First-principles data

## K2AgZnCl5 (Cmc21)
r²SCAN+rVV10 results
K 3p orbital occupancy per atom: 6.0
mean energy of the filled potassium 3p states measured from the valence band edge: -12.27 eV
Ag 4d orbital occupancy per atom: 9.9
mean energy of the filled silver 4d states measured from the valence band edge: -1.61 eV
Zn 3d orbital occupancy per atom: 10
mean energy of the filled zinc 3d states measured from the valence band edge: -6.53 eV

## I3Ir (C2/m)
r²SCAN+rVV10 results
Ir 5d orbital occupancy per atom: 7.8
mean energy of the filled iridium 5d states measured from the valence band edge: -2.54 eV
I 5p orbital occupancy per atom: 5.1
mean energy of the filled iodine 5p states measured from the valence band edge: -2.94 eV

## K<sub>4</sub>YPu<sub>3</sub>O<sub>12</sub> (P-1)
r²SCAN+U results
Pu 5f orbital occupancy per atom: 4.7
mean energy of the filled plutonium 5f states measured from the valence band edge: -1.94 eV
O 2p orbital occupancy per atom: 4.7
mean energy of the filled oxygen 2p states measured from the valence band edge: -2.53 eV

## In<sub>7</sub>Ga<sub>3</sub>Sn<sub>2</sub> (P2/m)
r²SCAN results
In 5s orbital occupancy per atom: 1.3
In 5s-band center vs. E<sub>F</sub> (occupied states): -4.75 eV
In 5p orbital occupancy per atom: 1.7
In 5p-band center vs. E<sub>F</sub> (occupied states): -3.39 eV
Ga 4s orbital occupancy per atom: 1.2
Ga 4s-band center vs. E<sub>F</sub> (occupied states): -6.21 eV

## BiInO<sub>3</sub> (Pcca)
r²SCAN results
In 5p orbital occupancy per atom: 0.8
mean energy of the filled indium 5p states measured from the valence band edge: -3.25 eV
O 2p orbital occupancy per atom: 5.0
mean energy of the filled oxygen 2p states measured from the valence band edge: -2.50 eV

## RhPt<sub>8</sub> (I4/mmm)
r²SCAN results
Rh 4d orbital occupancy per atom: 8.1
Rh 4d-band center vs. E<sub>F</sub> (occupied states): -2.81 eV
Pt 5d orbital occupancy per atom: 8.9
Pt 5d-band center vs. E<sub>F</sub> (occupied states): -3.48 eV

## InVMo<sub>2</sub>O<sub>8</sub> (P-3m1)
r²SCAN+U results
Mo 4d orbital occupancy per atom: 3.4
mean energy of the filled molybdenum 4d states measured from the valence band edge: -5.47 eV
O 2p orbital occupancy per atom: 4.8
mean energy of the filled oxygen 2p states measured from the valence band edge: -3.91 eV

## Sr2YPt4Ge3 (P-4m2)
r²SCAN results
Y 4d orbital occupancy per atom: 2.1
Y 4d-band center vs. E<sub>F</sub> (occupied states): -2.93 eV
Pt 5d orbital occupancy per atom: 9.1
Pt 5d-band center vs. E<sub>F</sub> (occupied states): -3.61 eV
Ge 4s orbital occupancy per atom: 1.5
Ge 4s-band center vs. E<sub>F</sub> (occupied states): -9.12 eV

## Sc<sub>2</sub>FeRhGa<sub>4</sub> (Amm2)
r²SCAN results
Sc 3d orbital occupancy per atom: 1.8
Sc 3d-band center vs. E<sub>F</sub> (occupied states): -1.93 eV
Fe 3d orbital occupancy per atom: 6.7
Fe 3d-band center vs. E<sub>F</sub> (occupied states): -2.56 eV
Rh 4d orbital occupancy per atom: 8.4
Rh 4d-band center vs. E<sub>F</sub> (occupied states): -2.70 eV

## Mg2Pt6B (P4/mmm)
r²SCAN results
Pt 5d orbital occupancy per atom: 9.1
Pt 5d-band center vs. E<sub>F</sub> (occupied states): -3.26 eV
B 2p orbital occupancy per atom: 2.6
B 2p-band center vs. E<sub>F</sub> (occupied states): -5.94 eV

## AgSe<sub>2</sub>Br (P2<sub>1</sub>/c)
r²SCAN+rVV10 results
Ag 4d orbital occupancy per atom: 9.9
mean energy of the filled silver 4d states measured from the valence band edge: -2.81 eV
Se 4p orbital occupancy per atom: 4.0
Br 4p orbital occupancy per atom: 5.5
mean energy of the filled bromine 4p states measured from the valence band edge: -1.94 eV

## SrCoRuAs<sub>2</sub> (I-4m2)
r²SCAN results
Co 3d orbital occupancy per atom: 8.0
Co 3d-band center vs. E<sub>F</sub> (occupied states): -1.75 eV
Ru 4d orbital occupancy per atom: 7.4
Ru 4d-band center vs. E<sub>F</sub> (occupied states): -2.97 eV
As 4s orbital occupancy per atom: 1.7
As 4s-band center vs. E<sub>F</sub> (occupied states): -12.03 eV

## NiPtRhO<sub>6</sub> (P-31c)
r²SCAN+U results
O 2p orbital occupancy per atom: 4.8
O 2p-band center vs. E<sub>F</sub> (occupied states): -3.92 eV

## Cs<sub>2</sub>Hg<sub>3</sub>Ti<sub>2</sub>S<sub>8</sub> (P-1)
r²SCAN+rVV10 results
S 3p orbital occupancy per atom: 4.8
mean energy of the filled sulfur 3p states measured from the valence band edge: -1.83 eV

## YTaIr2Sb2 (Pmn21)
r²SCAN results
Y 4d orbital occupancy per atom: 2.2
mean energy of the filled yttrium 4d states measured from the valence band edge: -2.46 eV
Ta 5d orbital occupancy per atom: 3.8
mean energy of the filled tantalum 5d states measured from the valence band edge: -2.79 eV
Ir 5d orbital occupancy per atom: 8.1
mean energy of the filled iridium 5d states measured from the valence band edge: -3.04 eV

## Ag<sub>2</sub>PuI<sub>6</sub> (R3)
r²SCAN+rVV10 results
Ag 4d orbital occupancy per atom: 9.9
mean energy of the filled silver 4d states measured from the valence band edge: -3.09 eV
Pu 6d orbital occupancy per atom: 2.4
Pu 5f orbital occupancy per atom: 5.1
mean energy of the filled plutonium 5f states measured from the valence band edge: -1.64 eV
I 5p orbital occupancy per atom: 5.2

## Cs<sub>2</sub>CoPd<sub>2</sub>Se<sub>4</sub> (Fmmm)
r²SCAN+rVV10 results
Se 4p orbital occupancy per atom: 4.6
mean energy of the filled selenium 4p states measured from the valence band edge: -3.25 eV

## EuNi9Ge4 (I4/mcm)
r²SCAN results
Eu 5d orbital occupancy per atom: 2.0
Eu 5d-band center vs. E<sub>F</sub> (occupied states): -3.66 eV
Eu 4f orbital occupancy per atom: 6.8
Eu 4f-band center vs. E<sub>F</sub> (occupied states): -0.35 eV
Ni 3d orbital occupancy per atom: 8.9
Ni 3d-band center vs. E<sub>F</sub> (occupied states): -2.06 eV

## CaCu2GaF8 (C2/m)
r²SCAN+U results
Cu 3d orbital occupancy per atom: 9.5
Cu 3d-band center vs. E<sub>F</sub> (occupied states): -2.98 eV
Ga 4s orbital occupancy per atom: 0.4
Ga 4s-band center vs. E<sub>F</sub> (occupied states): -9.41 eV
Ga 4p orbital occupancy per atom: 0.5
Ga 4p-band center vs. E<sub>F</sub> (occupied states): -7.41 eV

## χ-phase Zr<sub>5</sub>Re<sub>24</sub>
r²SCAN results
Zr 4d orbital occupancy per atom: 3.1
Zr 4d-band center vs. E<sub>F</sub> (occupied states): -2.90 eV
Re 5d orbital occupancy per atom: 5.9
Re 5d-band center vs. E<sub>F</sub> (occupied states): -3.32 eV

## BaAgScF6 (P-31c)
r²SCAN results
F 2p orbital occupancy per atom: 5.7
mean energy of the filled fluorine 2p states measured from the valence band edge: -3.61 eV

## ZrMn6Sn6 (P6/mmm)
r²SCAN results
Zr 4d orbital occupancy per atom: 3.3
Zr 4d-band center vs. E<sub>F</sub> (occupied states): -1.79 eV
Mn 3d orbital occupancy per atom: 5.7
Mn 3d-band center vs. E<sub>F</sub> (occupied states): -2.79 eV
Sn 5s orbital occupancy per atom: 1.5
Sn 5s-band center vs. E<sub>F</sub> (occupied states): -7.77 eV

## MgNiO<sub>2</sub> (P4/mmm)
r²SCAN+U results
Ni 3d orbital occupancy per atom: 8.2
mean energy of the filled nickel 3d states measured from the valence band edge: -2.50 eV
O 2p orbital occupancy per atom: 5.4
mean energy of the filled oxygen 2p states measured from the valence band edge: -2.73 eV

## Ni<sub>2</sub>InGeO<sub>6</sub> (P1)
r²SCAN+U results
Ge 4s orbital occupancy per atom: 0.6
mean energy of the filled germanium 4s states measured from the valence band edge: -7.88 eV
Ge 4p orbital occupancy per atom: 0.9
mean energy of the filled germanium 4p states measured from the valence band edge: -4.99 eV
O 2p orbital occupancy per atom: 5.0
mean energy of the filled oxygen 2p states measured from the valence band edge: -3.24 eV